Computed values

* NaLi2Ag2F5 in Imm2, orthorhombic: vdW-DF (remark: doubtful: the cell and its end members may not have kept one structure) ΔE_mix vs. Immm Na3Ag2F5 and Immm Li3Ag2F5 20.24 meV atom⁻¹